Computed values

[r2SCAN+rVV10] barium aluminum arsenide BaAl2As2 [P21/c]: shear modulus = 28 GPa, modulus of elasticity = 70 GPa
[r²SCAN] cobalt gallium boride Co2GaB2 [Immm]: shear modulus = 105 GPa, modulus of elasticity = 268 GPa
[r²SCAN] RbPd3GeSi [Ima2]: shear modulus = 38 GPa, modulus of elasticity = 100 GPa
[r2SCAN+D4] Mg2FeRu(P2O7)2 [P-1]: shear modulus = 55 GPa, modulus of elasticity = 144 GPa
[r²SCAN] OsSi2P4 [Pc]: shear modulus = 111 GPa, modulus of elasticity = 268 GPa
[r²SCAN] calcium lutetium oxide CaLu2O4 [P4122]: shear modulus = 55 GPa, modulus of elasticity = 145 GPa
[r²SCAN] intermetallic Ba3Ir2Ga3 [Cmcm]: shear modulus = 14 GPa, modulus of elasticity = 38 GPa
[r2SCAN+rVV10] FeB-type LaSi [Pnma]: shear modulus = 42 GPa, modulus of elasticity = 106 GPa
[r²SCAN] intermetallic MgNiGa2 [Cmcm]: shear modulus = 45 GPa, modulus of elasticity = 116 GPa
[r²SCAN] RbCaF3 [Pm-3m]: shear modulus = 30 GPa, modulus of elasticity = 76 GPa [experiment: shear modulus = 27.28 GPa (perovskite, 298 K, Hill average of measured single-crystal constants, ultrasonic pulse)]
[r²SCAN] MgHfN2 [R-3m]: shear modulus = 144 GPa, modulus of elasticity = 347 GPa
[r²SCAN] strontium bismuth tin oxide Sr7Bi2Sn23O32 [P1]: shear modulus = 19 GPa, modulus of elasticity = 47 GPa
[PBEsol] GeNb2O6 [C2/c]: shear modulus = 59 GPa, modulus of elasticity = 151 GPa
[r²SCAN] yttrium aluminum carbide YAl3C3 [R3m]: shear modulus = 138 GPa, modulus of elasticity = 323 GPa
[r²SCAN] niccolite (NiAs): shear modulus = 58 GPa, modulus of elasticity = 154 GPa
[r2SCAN+rVV10] barium bismuth telluride Ba7Bi2Te4 [P1]: shear modulus = 16 GPa, modulus of elasticity = 41 GPa
[r²SCAN] Li3CuGa2Al2Ge8N16 [Pm]: shear modulus = 103 GPa, modulus of elasticity = 258 GPa
[r²SCAN] sodium strontium gallium oxide NaSrGaO3 [Cc]: shear modulus = 26 GPa, modulus of elasticity = 69 GPa
[r2SCAN+U] copper aluminum oxide CuAl2O4 [Imma]: shear modulus = 105 GPa, modulus of elasticity = 271 GPa
[r²SCAN] titanium technetium oxide Ti7TcO16 [P21/m]: shear modulus = 62 GPa, modulus of elasticity = 169 GPa
[r²SCAN] Mg5TeSe4 [I4/mmm]: shear modulus = 43 GPa, modulus of elasticity = 104 GPa
[r²SCAN] Sc2SbSe [Pbam]: shear modulus = 48 GPa, modulus of elasticity = 120 GPa
[r²SCAN] CaAl2S4 [Pnma]: shear modulus = 29 GPa, modulus of elasticity = 76 GPa
[r2SCAN+rVV10] ottemannite Sn2S3 [Pnma]: shear modulus = 19 GPa, modulus of elasticity = 48 GPa
[r2SCAN+rVV10] magnesium zirconium telluride Mg2ZrTe4 [Cmmm]: shear modulus = 24 GPa, modulus of elasticity = 60 GPa
[r2SCAN+rVV10] copper mercury tin sulfide Cu2HgSnS4 [I-42m]: shear modulus = 23 GPa, modulus of elasticity = 64 GPa
[r²SCAN] Ag4Ru4O13 [R-3m]: shear modulus = 74 GPa, modulus of elasticity = 188 GPa
[r²SCAN] ordered TiGe0.75Si0.25 [P21/m]: shear modulus = 85 GPa, modulus of elasticity = 212 GPa
[r2SCAN+rVV10] magnesium tungsten nitride MgWN2 [R3m]: shear modulus = 206 GPa, modulus of elasticity = 497 GPa
[r²SCAN] barium tantalum oxide Ba8Ta7O24 [P-3m1]: shear modulus = 77 GPa, modulus of elasticity = 197 GPa
[PBEsol] tantalum telluride Ta2Te [P4/nmm]: shear modulus = 27 GPa, modulus of elasticity = 70 GPa
[r2SCAN+rVV10] ZnSeO4 [Pnma]: shear modulus = 36 GPa, modulus of elasticity = 93 GPa